An O atom (neighbours Ga at 1.94 Å (which has 5 O), Zn at 2.04 Å (4 O), Zn at 2.13 Å (4 O), In at 2.16 Å (4 O); 2.65 Å from the defect) at an O vacancy (charge 0; the missing O was bonded to 3 In and 1 Zn; nearest metals In at 1.8 Å, In at 2.0 Å, Zn at 2.1 Å, In at 2.6 Å and Ga at 3.3 Å) in amorphous In-Ga-Zn-O (In:Ga:Zn = 2:1:1) was studied in r2SCAN meta-GGA (remark: such values missed their lab check; a learned potential made the glass), where its quadrupole coupling C_Q of ¹⁷O equals 2.34 MHz and its field-gradient asymmetry η equals 0.43. polar orthorhombic (Pca21) ZrO2 with Be on 6.25% of the cation sites and compensating vacancies on 3.12% of the O sites (zero external stress, random alloy modelled by one Zr30Be2O62 SQS) was studied in DFT-LDA (remark: not checked against measurements), where its lattice constant a equals 5.207 Å, its lattice constant b equals 5.012 Å and its lattice constant c equals 5.045 Å. Within ωB97M-V//ωB97X-D3(BJ), gaseous TaCl4(O2CH) (name: tetrachloro(formato)tantalum) is found to have a Cl 3p share of the orbital emptied by vertical ionization of 92 %, a O 2p share of the orbital emptied by vertical ionization of 7 % and a root-mean-square radius of the orbital emptied by vertical ionization of 2.2 Å. rock-salt tin antimonide (r2SCAN-relaxed structure) was studied in LAK (remark: without dispersion, so weakly bound layers or chains may lie too far apart), where its mean Fermi velocity equals 15.6 ×10⁵ m/s.